DFT results

Crystal & Symmetry & Case & measured & Functional & Remark & Result \\
\hline
Li4Zn4AsP3 & P-43m, #215 & - & - & PBE & - & mass density 3.887 g/cc; average distance from each atom to its closest neighbor 2.504 Å; unit-cell edge length a 5.802 Å; avg. distance from As to its 8 NNs 2.543 Å; avg. distance from P to its 8 NNs 2.502 Å \\
Heusler Ni2MnIn(110) surface & - & film thickness 4.3 Å & - & PBE & - & net spin moment 1.1 μB/atom \\
YTh3 & Pm-3m & La substituting for Th, 1 in 24 & - & PBEsol & - & density of electronic states g(E) within roughly 0.4 eV on either side of the Fermi level 1.577 states/eV per atom \\
ordered Sn0.5Si0.5O2(010) surface & Cmmm, #65 & film thickness 9.7 Å & - & PBEsol & - & EA 5.7 eV \\
Pb2SnSe3(11-20) surface & P-3m1, #164 & film thickness 10.7 Å & - & PET-MAD-S 1.6 (machine-learned potential) & - & E_surf 0.5 J/m² \\
L12 Au3Li & - & Pd incorporated on the Li sublattice, with 12.5% palladium & - & revPBE & doubtful & density of electronic states g(E) within roughly 0.4 eV on either side of the Fermi level 0.284 states/eV per atom \\
Zr10Al6O & P-31m, #162 & neutral native Al interstitial, 34 atoms/cell & - & r2SCAN & - & density of electronic states g(E) within roughly 0.4 eV on either side of the Fermi level 0.759 states/eV per atom \\
spinel CdIn2O4 & Fd-3m, #227 & - & a = 9.167 Å (spinel), density 6.92 g/cm³ (spinel, powder) & PBEsol & - & unit-cell edge length a 9.191 Å; mass density 6.948 g/cc; average distance from each atom to its closest neighbor 2.188 Å; avg. distance from Cd to its 4 NNs 2.193 Å \\
1T-HfSe2 & P-3m1, #164 & atomically thin sheet, 3 ML & - & HSE06@PBE & - & EA 4.7 eV \\
CeZnSbO(100) surface & P4/nmm, #129 & film thickness 4.1 Å & - & PBEsol & - & E_surf 0.7 J/m² \\
romarchite (SnO) & - & neutral Sn vacancy, biaxially strained by -0.75% in the (001) plane, supercell of 32 atoms, oxygen-rich & - & MACE-MPA-0 (machine-learned potential) & doubtful: it includes the strain energy of another functional's geometry & defect formation enthalpy ΔHf -1.2 eV \\
V2NbN3 & P-62m, #189 & - & - & TPSS & - & density of electronic states g(E) within roughly 0.4 eV on either side of the Fermi level 0.282 states/eV per atom \\